First-principles data

Formula	Symmetry	System	Functional	Remark	Result
MnB2	P6/mmm	Si on the Mn site, substitution level 1/8	DFT-PBEsol	not the ground state	density of states within about 0.4 eV of the Fermi level 0.428 states/eV per atom; spin polarisation near the Fermi level -4.63 %; net spin moment of the cell 12.42 μB; largest spin moment on one atom 2.094 μB
Bi3SeS3	P21/m	Cl substituting for Se, 1 in 4	DFT-PBEsol	doubtful	density of states within about 0.4 eV of the Fermi level 0.253 states/eV per atom
Ba6Pt2PdAu	R3	Ni substituting for Pt (site 1 of 2), 1 in 6	r2SCAN+rVV10	-	density of states within about 0.4 eV of the Fermi level 0.592 states/eV per atom
YCo2Ga2	Cmme	Ti substituting for Y, 1 in 6	DFT-r2SCAN	-	density of states within about 0.4 eV of the Fermi level 0.668 states/eV per atom